When K2ZnSnSe4 in I-42m is calculated with HSE06 hybrid DFT, the calculated band gap is 2.76 eV.